Q: What does optB88-vdW//rev-vdW-DF2 give for the reaction H2* → 2 H* on Si-terminated Mo3Si(110) precovered with 17.7 H per nm² (1.35 nm² of surface per periodic cell) (remark: the same calculation in rev-vdW-DF2 missed its lab check on clean surfaces' barriers; an adsorbed state may be short-lived; the layer rearranges into a higher form than its reference, and a lower one may exist; the search may have missed a lower arrangement of the layer)?
A: The intrinsic activation energy of the surface step, from the adsorbed reactant is 0.62 eV.

Task: estimate the DFT-LDA result for P42/nmc HfO2 with 3.12% of the anion sites occupied by N and 3.12% by H (fully relaxed Hf32O60N2H2 supercell) (remark: not checked against measurements).
Answer: theoretical VBM–CBM gap (counting any defect levels) 3.74 eV

Q: What does optB88-vdW//rev-vdW-DF2 give for H abstraction, Mo((CH3)3CN)2(N(CH3)2)2(ads) → Mo((CH3)3CN)2(CH3NCH2)(N(CH3)2)(ads) + H(ads), on Mo(321) with 7.8 O atoms/nm² preadsorbed (1.67 nm² of surface per periodic cell) (remark: the same calculation in rev-vdW-DF2 missed its lab check on clean surfaces' barriers; the layer rearranges into a higher form than its reference, and a lower one may exist; the clean surface's value is doubtful)?
A: The difference in gas-referenced transition-state energy between the covered and clean surfaces (covered − clean) is 2.07 eV.

Q: What does transition-state theory on HSE06-D3(BJ)//r2SCAN+rVV10 with a ωB97M-V cluster correction give for the etch step (*O)2Si(OH)2 + H2O(g) + H2O(g) → (*O)Si(OH)3 + *OH + H2O(g) (H2O breaking the Si-O back bond, with a second H2O as the proton's relay; once the site has reacted with 1 H2O) on α-quartz SiO2 (10-10) slab, vicinal silanol coverage 7.6 nm⁻² (computational cell spanning 1.31 nm² in the surface plane) (remark: r2SCAN+rVV10 missed its lab check on barriers; a higher saddle may lie on the way)?
A: The log10(k/s⁻¹) for barrier crossing from the adsorbed state at 25 °C is -19.2, the log10(k/s⁻¹) for barrier crossing from the adsorbed state at 250 °C is -6.3 and the log10(k/s⁻¹) for barrier crossing from the adsorbed state at 600 °C is 0.5.